BaCa2S3 [Immm] | r2SCAN+SOC | volume: 26.6 Å³/atom
Be₆TeO₅ [No. 157] | DFT (LDA) | calculated band gap: 3.71 eV
titanium orthosilicate [No. 186] | DFT-PBEsol | volume: 20.5 Å³/atom
Ca₆Se₃S₂ [No. 12] | N12-SX | calculated band gap: 0.92 eV
Ru₃AlNi₂ [No. 156] | DFT-HSE06 | lowest optical phonon at the zone centre (negative if imaginary): 83.35 cm⁻¹
ZnSn₂ [No. 12] | DFT-r2SCAN | mean distance from the Zn site to its 12 nearest neighbours: 3.138 Å
Zr₂Ir₃In₂ [No. 166] | SevenNet-l3i5 (machine-learned potential) | formation energy: -0.60 eV/atom
Rb₂KInIBr₃ [No. 6] | DFT-PBEsol | formation energy: -1.50 eV/atom
Ca₂VO₄ [No. 139] | DFT-r2SCAN | volume: 11.8 Å³/atom
Nb₂VMn [No. 225] | DFT-r2SCAN | volume: 14.8 Å³/atom
MgAg₂Te₂ [No. 164] | DFT-HSE06 | formation energy: -0.48 eV/atom
Ti₃B₄ [No. 71] | rSCAN (remark: doubtful: it includes the strain energy of another functional's geometry) | formation energy: -1.00 eV/atom